Formula	Symmetry	Case	Method	Remark	Defect formation energy [eV]
cubic perovskite KCuF3	-	V_Cu^×, 40-atom cell, from the pure elements	DFT (LDA)	doubtful: it includes the strain energy of another functional's geometry	2.2
Mg2TiPd9	P4/mmm	neutral Pd-on-Mg antisite, 48-atom cell, from the pure elements	r2SCAN+D3(BJ)	-	1.7
Al6P2As3Sb	Pmm2, no. 25	V_P^× (site 2 of 2), 24-atom cell, from the pure elements	r2SCAN+D3(BJ)-ATM	-	4.5
Cd6S5Se	R3, no. 146	Se_S^× (site 1 of 3), 24-atom cell, from the pure elements	PET-MAD-S 1.6+D3(BJ) (machine-learned potential)	-	0.3
TiSi3TaC5	P3m1, no. 156	Li_i^×, 40-atom cell, from the pure elements	DFT-r2SCAN	-	0.6
Nb10Si7	P-31m, no. 162	Nb_i^×, 34-atom cell, Nb-rich	r2SCAN-L	doubtful: it includes the strain energy of another functional's geometry	3.1
WMo3S4Te4	Pmm2, no. 25	Mo_Te^× (next to 3 Mo), 24-atom cell, from the pure elements	SCAN+rVV10	doubtful: it includes the strain energy of another functional's geometry	4.5
B3N2P	C222, no. 21	N_P^×, 24-atom cell, from the pure elements	r2SCAN+D4	-	-2.6
Hf2InN	P63/mmc, no. 194	C_i^×, 32-atom cell, from the pure elements	PET-OMAD-S (machine-learned potential)	-	1.5
Sc2MnPt9	P4/mmm, no. 123	Mn_Sc^×, 24-atom cell, from the pure elements	DFT-PBEsol	-	3.1
ZrPdSi	Pnma	neutral Ag interstitial, 24-atom cell, from the pure elements	DFT-PBEsol	-	6.1
TiHfTaSe6	P3m1	neutral H interstitial, 36-atom cell, from the pure elements	DFT-r2SCAN	doubtful: it includes the strain energy of another functional's geometry	0.8
Ru2GeSi	Fm-3m	neutral Ge-on-Ru antisite, 32-atom cell, from the pure elements	DFT-r2SCAN	-	4.7
AgAlSiTe4	I-4, no. 82	Te_i^×, 35-atom cell, from the pure elements	mBEEF	doubtful: it includes the strain energy of another functional's geometry	2.2
Sn2TeSe6	-	neutral Te-on-Sn antisite in a sheet, 27-atom cell, from the pure elements	PET-OMat-S (machine-learned potential)	-	1.0
Fe2CoPt5Ni2	P2/m, no. 10	V_Pt^× (next to 6 Fe, 2 Ni and 4 Pt), 40-atom cell, from the pure elements	DFT-PBEsol	-	2.2
Rh3Sn7	Im-3m, no. 229	V_Sn^× (4-fold site), 40-atom cell, Rh-rich	DFT-r2SCAN	doubtful	0.0
HfZr2TiO8	C2/m, no. 12	Hf_Zr^×, 36-atom cell, from the pure elements	DFT-HSE06	doubtful: two programs disagree under PBEsol	-0.2
Ge5Si2C	Cm, no. 8	V_C^×, 32-atom cell, from the pure elements	DFT-r2SCAN	-	-0.5
MnNi6Zn	P-6m2, no. 187	V_Ni^× (site 2 of 2), 24-atom cell, from the pure elements	DFT-PBEsol	-	1.6
Cu3TeS3F	R3m, no. 160	Cu_i^×, 32-atom cell, from the pure elements	DFT-HSE06	doubtful: it includes the strain energy of another functional's geometry	1.7
NaPdPS4	Fmmm, no. 69	Pd_i^×, 28-atom cell, from the pure elements	WC	doubtful: it includes the strain energy of another functional's geometry	1.0
KNa2YCl6	R3, no. 146	V_Cl^× (site 1 of 2), 30-atom cell, from the pure elements	AM05	doubtful: it includes the strain energy of another functional's geometry	4.9
CsRb2YI6	R3	neutral Cs-on-Rb antisite (site 2 of 2), 30-atom cell, from the pure elements	DFT-r2SCAN	-	-0.2
Ba2Au3Sn4As	P-4m2, no. 115	Au_i^×, 30-atom cell, from the pure elements	r2SCAN+SOC	doubtful: it includes the strain energy of another functional's geometry	0.5
Na2NiPbO4	P2/m, no. 10	Pb_Ni^×, 32-atom cell, from the pure elements	DFT-HSE06	doubtful: it includes the strain energy of another functional's geometry	2.9
ScIn6GaN8	Pm	neutral Ga-on-In antisite (site 5 of 6), 32-atom cell, from the pure elements	r2SCAN+D3(BJ)	doubtful: it includes the strain energy of another functional's geometry	-0.8
Hf3TiVN5	R3m, no. 160	neutral vanadium-on-Ti antisite, 40-atom cell, from the pure elements	DFT-r2SCAN	doubtful: the cells may be in different spin or electronic states, so their differences needn't come from the stated change	0.5
AgTl2AsSe4	P1, no. 1	H_i^×, 32-atom cell, from the pure elements	optB88-vdW	doubtful: it includes the strain energy of another functional's geometry	1.1
Ca2Pd4Ge3Si	P-4m2, no. 115	V_Pd^× (site 3 of 3), 30-atom cell, from the pure elements	DFT-r2SCAN	-	1.5
MgY2ScC	P4/mmm, no. 123	V_Mg^×, 40-atom cell, from the pure elements	r2SCAN+SOC	doubtful: it includes the strain energy of another functional's geometry	1.5
Sr2Zn3Ga4Si	P-4m2	neutral Ga vacancy (site 3 of 3), 30-atom cell, from the pure elements	DFT-r2SCAN	-	1.1